monoclinic ZrO2 in No. 14, Cl-for-O substitution next to a Mg-for-Zr substitution, charge 0, spin 1/2, on the O site with 3 Zr at a mean 2.09 Å, about C1 symmetry, nucleus: Zr with 7 O at 2.05 to 2.33 Å, 2.15 Å from the atom with the most spin / PBEsol on HSE06 geometries (remark: this charge is never the stable one; the isotropic part is numerically unsure by about 3 MHz; the isotropic part lacks core polarization) / isotropic component of the ⁹¹Zr hyperfine tensor: 8.78 MHz
ordered Hf0.5Zr0.5O2 in No. 7, W-for-Hf substitution next to an Y-for-Hf substitution, polar orthorhombic phase, Hf and Zr in alternate (001) planes, charge 0, spin 1/2, about C1 symmetry, nucleus: Zr with 7 O at 2.02 to 2.27 Å, 3.41 Å from the atom with the most spin / r2SCAN on HSE06 geometries (remark: hardly checked against measurements for such a metal; the isotropic part is numerically unsure by about 3 MHz; the isotropic part lacks core polarization; in a test radical the isotropic part was over 25% off the all-electron value) / isotropic component of the ⁹¹Zr hyperfine tensor: -5.19 MHz